Computed values

A vacant Po site (VPo) in polonium(IV) oxide (Fm-3m, cubic) (under the most favorable growth conditions for the defect) was studied in r2SCAN with HSE06 band edges, where its E_f(q = +4, E_F = E_VBM) equals 1.22 eV, its E_f(q = +3, E_F = E_VBM) equals 1.89 eV, its E_f(q = 0, E_F = E_VBM) equals 4.17 eV and its E_f(q = -4, E_F = E_VBM) equals 7.24 eV.

A vacant Sb site (VSb) in BaNbSbO6 (P-31c, trigonal) was studied in r2SCAN with HSE06 band edges, where its E(3−/5−) - E_VBM equals 3.49 eV and its E_CBM - E(3−/5−) equals 0.72 eV.

CeCoIn5(100) (P4/mmm, tetragonal) (outermost layer half a plane of In, subsurface CeCoIn2) was studied in DFT (r2SCAN), where its surface energy equals 1.02 J/m2.

Within DFT (r2SCAN), KCu4S3(102) (P4/mmm, tetragonal) (outermost layer Cu, subsurface Cu and S) is found to have a surface energy of 0.28 J/m2.

Within r2SCAN+rVV10, CsCu2Sc3Te6(010) (C2/m, monoclinic) (outermost layer CsCu2Sc3Te6, subsurface CsCu2Sc3Te6) is found to have a surface energy of 0.62 J/m2.

The (110) surface of CsOH·2H2O (Pca21) (ending in 2 H (out of OH2) over OH3 (out of O2H4), half a plane of H, OH (out of O2H4), O (out of OH2) and OH, from the bulk band edges) was studied in DFT (r2SCAN), where its electron affinity χ equals 0.33 eV.

Within DFT (r2SCAN), Sr3Fe2O8 (C2/m, monoclinic) is found to have a Fe–O nearest-neighbor distance of 1.69 Å and a Sr–O nearest-neighbor distance of 2.42 Å.

β-TiFeH(101) (Pmma, orthorhombic) (outermost layer half a plane of Ti2H, subsurface Fe) was studied in DFT (r2SCAN), where its Δz of surface Ti (positive away from the slab center) equals -0.24 Å and its Δz of surface H (positive away from the slab center) equals 0.08 Å.